Simulation summary

amorphous ternary oxide containing gallium and zinc in a mole ratio of 1 to 5, O vacancy holding one H (charge 0; with one electron trapped on metals) by r2SCAN (remark: not checked against measurements; a learned potential made the glass; such forms are almost never the stable ones; some sites may ionize in a larger cell; some sites aren't minima in HSE06) → standard deviation of the whole ESR pattern from In, Ga and H hyperfine splittings (mean over 11 sites) 35.8 mT, standard deviation of the whole ESR pattern from In, Ga and H hyperfine splittings (lowest of 11 sites) 1.0 mT, standard deviation of the whole ESR pattern from In, Ga and H hyperfine splittings (highest of 11 sites) 86.4 mT, scatter (1σ) of the standard deviation of the whole ESR pattern from In, Ga and H hyperfine splittings (over 11 sites) 32.8 mT
amorphous multicomponent oxide with In, Ga and Zn cations in a mole ratio of 3:2:1, In atom (neighbours O at 2.13, 2.17, 2.25, 2.32 and 2.34 Å; nearest metal Ga at 3.08 Å; 2.16 Å from the defect) with the most spin in its sphere at an O vacancy (charge +1; the missing O was bonded to 1 In, 1 Ga and 1 Zn; nearest metals In at 2.2 Å, Ga at 2.5 Å, Zn at 2.6 Å, Zn at 2.7 Å and In at 3.4 Å) by LAK on r2SCAN geometries (remark: not checked against measurements; a learned potential made the glass; it may ionize in a larger cell; the isotropic part lacks core polarization; this form is never the stable one in HSE06) → isotropic ¹¹⁵In hyperfine coupling 3697 MHz, principal ¹¹⁵In hyperfine value (smallest in size) 3652 MHz, principal ¹¹⁵In hyperfine value (middle in size) 3654 MHz, principal ¹¹⁵In hyperfine value (largest in size) 3785 MHz
otherwise unpassivated Ge(001)-(2×1), reaction SiH2* → SiH* + H* (decomposition of an adsorbed fragment; the group's H moves to a surface Ge atom that is bonded to its site) bridging neighbouring atoms of two dimers in one row (Ge and Ge), 2.56 nm² surface cell by RPBE//r2SCAN+rVV10 (remark: not checked against measurements) → reaction energy 0.50 eV, reaction energy (to the product, at the best site found) -0.06 eV
clean Mo(110), surface Mo atom (bonded to H and 10 Mo, and to S of the adsorbate; 0.1 Å above the adsorbate-free surface's top heavy atom) beside reacted PhSH (split into C6H5S (on Mo) and H (on Mo)), adsorbed at a surface density of 0.89 × 10¹⁴ per cm² by PBEsol ΔSCF on r2SCAN+rVV10 geometries (remark: its lab check passed, but had no case like this; other products may be lower) → core-level Mo 3d5/2 binding energy (from the Fermi level, calibrated to one measured line) 227.81 eV, core-level Mo 3d5/2 binding-energy shift (relative to the substrate's own line) -0.09 eV
dissociative electron ionisation of an isolated AlClBr molecule into AlBr⁺, atomic chlorine and 2 outgoing electrons by r2SCAN-D4//ωB97X-D3(BJ) (remark: not checked against measurements) → thermochemical threshold energy at 0 K 12.15 eV
clean NiAl(110), surface Al atom (bonded to 6 Ni and 2 Al, and to N of the adsorbate; 0.4 Å above the adsorbate-free surface's top heavy atom) beside intact adsorbed Sn(NMe2)4, adsorbed at a surface density of 1.08 × 10¹⁴ per cm² by RPBE ΔSCF on r2SCAN+rVV10 geometries (remark: its lab check passed, but had no case like this; partly dissociated, with a bond stretched by over 18%; its calibration, in a metal, may not carry over) → core-level Al 2p3/2 binding energy (from the Fermi level, calibrated to one measured line) 72.72 eV
amorphous ternary oxide containing gallium and zinc in a mole ratio of 1 to 2, O atom (bonded to 1 Ga and 3 Zn; 3.12 Å from the defect) at interstitial H (charge +1; as a hydroxyl; nearest metals Zn at 2.5 Å, Zn at 2.7 Å, Zn at 2.8 Å, Ga at 2.8 Å and Ga at 3.1 Å) by HSE06 on r2SCAN geometries (remark: such values missed their lab check; a learned potential made the glass; includes a lasting rearrangement of the glass) → quadrupole coupling C_Q of ¹⁷O -3.49 MHz
Chevrel-phase Mo6Se8Y, r2SCAN-relaxed structure by HSE06 + Boltzmann transport with a constant mean free path (remark: not checked against measurements) → transverse orbital magnetoresistance Δρ/ρ (averaged over three axes, with field times mean free path at 100 T nm) 1.4 %, transverse orbital magnetoresistance Δρ/ρ (averaged over three axes, with field times mean free path at 1000 T nm) 42 %, longitudinal orbital magnetoresistance Δρ/ρ (averaged over three axes, with field times mean free path at 100 T nm) 0.69 %, longitudinal orbital magnetoresistance Δρ/ρ (averaged over three axes, with field times mean free path at 1000 T nm) 27 %
clean Ru(0001), band of the N-N stretch of NH2 bonded to N and Ru (mixed with the skeletal bend at Ru bonded to N and 9 Ru; one mode per cell) at the reacting site after the step N2H4 → NHNH2* + H* (N2H4 dissociates at a bond to H), cell area 1.0 nm² by rev-vdW-DF2 (remark: such values missed their lab check in r2SCAN+rVV10; the product may have lower forms) → harmonic wavenumber 885 cm-1
6-atom Rh cluster on the bare MgO(100) surface, best structure from the search, no reaction with the substrate by PBEsol (remark: the same calculation in r2SCAN+rVV10 missed its lab check; the program warned about an electronic state) → binding energy per atom against isolated adatoms (positive if bound) 2.40 eV, energy to detach one atom as an isolated adatom 3.21 eV, energy per atom relative to the bulk metal 2.30 eV, binding energy per atom against free atoms (positive if bound) 4.38 eV, energy to split into adsorbed clusters of 4 and 2 atoms 4.89 eV, energy to split into adsorbed clusters of 3 and 3 atoms 5.11 eV
InGaZnO4 (amorphous, quench rate = 3 K/ps), Ga atom (bonded to 4 O at 1.81 to 1.92 Å), pristine, quenched model 1 by r2SCAN with semicore states (remark: such values missed their lab check; a learned potential made the glass; the sign means little, as η is near 1) → quadrupole coupling C_Q of ⁷¹Ga 15.1 MHz
amorphous In-Ga-Zn oxide (In:Ga:Zn = 3:1:2), O atom (neighbours Ga at 1.79 Å (which has 4 O), Zn at 1.94 Å (4 O), Zn at 2.05 Å (4 O)), defect-free, quenched sample 4 by r2SCAN ΔSCF (remark: not checked against measurements; a learned potential made the glass) → core-level O 1s binding-energy shift (relative to its element's mean in the defect-free film) 0.12 eV
a regular In-O bond near the interface of amorphous Al2O3 on amorphous InGaZnO4, 3.3 Å into the amorphous InGaZnO4 from interface 2, total charge 0, reaction: In-O + H2O → In-OH + H-O by RPBE + transition-state theory with a kT/h prefactor (remark: one path at one site in one model; may include a change elsewhere in the stack; not checked against measurements) → log10 of the zero-point-corrected forward rate per second (at 125 °C) 6.6, log10 of the zero-point-corrected forward rate per second (at 400 °C) 9.4
C-doped tetragonal Hf0.5Zr0.5O2 (P42/nmc) with 3.12% of the cation sites substituted, σ = 0, single SQS configuration, Zr16Hf15CO64 by r2SCAN (remark: the same calculation in r2SCAN+rVV10 missed its lab check; the tetragonal cell is distorted, and is tetragonal only on average) → energy relative to the polar Pca21 phase 38.4 meV per formula unit
gas-phase reaction Sn(tBu)Cl3 → SnHCl3 + Me2C=CH2 by transition-state theory on CCSD(T)//PBE0-D3(BJ) (remark: not checked against measurements) → log10 of the high-pressure rate constant in s⁻¹ (200 °C) -22.5, log10 of the high-pressure rate constant in s⁻¹ (300 °C) -16.2, log10 of the high-pressure rate constant in s⁻¹ (400 °C) -11.7
monoclinic HfO2 (P2_1/c, No. 14), Al atom occupying a Hf lattice site (Al_Hf), charge +1, spin 1, about C1 symmetry, nucleus: Hf with 7 O at 2.01 to 2.29 Å, 4.08 Å from the atom with the most spin by r2SCAN on HSE06 geometries (remark: a lower, rearranged state exists) → net spin on the atom (in its Voronoi cell) -0.012 electrons
cerium-doped Hf0.25Zr0.75O2 in the polar Pca2_1 phase, Ce on 3.12% of cation sites, σ = 0, single SQS configuration, Zr24Hf7CeO64 by LDA → mean static permittivity (at fixed strain) 24.4, static permittivity along the long axis a (at fixed strain) 21.2, static permittivity along b (at fixed strain) 26.5, static permittivity along the polar axis c (at fixed strain) 25.4
gas-phase reaction InCl2(NEtMe) → InCl2(NHMe) + C2H4 by ωB97M(2)//PBE0-D3(BJ) (remark: not checked against measurements) → reaction enthalpy at 298 K 84.8 kJ/mol
a single Rh adatom on W(110), with half a layer of O in threefold hollows (2×1), including any reaction with the surface by r2SCAN+rVV10 (remark: this method missed its lab check; it reacts with the surface, and a lower structure may well be missing) → binding energy against the free atom (positive if bound) 5.13 eV
gaseous InH3(NMe3), name: trihydrido(trimethylamine)indium by binary-encounter-Bethe (BEB) theory on Hartree-Fock orbitals with an ωB97M-V threshold (remark: not checked against measurements) → peak total electron-impact ionization cross section 15.5 Å², electron energy at the peak of the ionization cross section 75 eV
amorphous multicomponent oxide with In, Ga and Zn cations in a mole ratio of 2:1:2, O atom (bonded to 2 In and 2 Zn; 2.51 Å from the defect) at interstitial H (charge -1; as H on metal; nearest metals Zn at 1.6 Å, In at 2.0 Å, Zn at 2.8 Å, Zn at 3.5 Å and Zn at 3.6 Å) by r2SCAN (remark: not checked against measurements; a learned potential made the glass; usually not the lowest form at this charge; without the cell's charged background, about 0.2 eV higher per unit of positive charge; with the core hole its sign may differ) → initial-state O 1s binding-energy shift (relative to its element's mean in the defect-free film) 0.12 eV, initial-state O 1s binding-energy shift (relative to the same atom without the defect) -0.22 eV
clean α-Al2O3(0001), F atom (bonded to Al of the surface; F-surface Al 1.64 Å) of reacted MoF6 (split into F4Mo (on Al and O) and 2 × F (on Al)), adsorbed at a surface density of 0.73 × 10¹⁴ per cm² by r2SCAN on r2SCAN+rVV10 geometries (remark: other products may be lower) → Bader charge of F (ground state) -0.85 e, Bader charge of F (with the core hole, counting its charge) 0.01 e, adsorbate's gain of Bader electrons with the core hole (which overstates the charge transfer) 0.15
gas-phase dissociative ionization e⁻ + HfMeF3 → HfF3 + CH3⁺ + 2 e⁻ by ωB97M-V//ωB97X-D3(BJ) (remark: not checked against measurements) → thermochemical threshold energy at 0 K 13.24 eV
beta-Ga2O3, Zn atom occupying a Ga lattice site (Zn_Ga), charge 0, spin 1/2, on the Ga site with 4 O at a mean 1.84 Å, about Cs symmetry, nucleus: Ga with 6 O at 1.88 to 2.10 Å, 4.35 Å from the atom with the most spin, mean of 2 alike by DD-PBE0 on HSE06 geometries → net spin on the atom (in its Voronoi cell) 0.000 electrons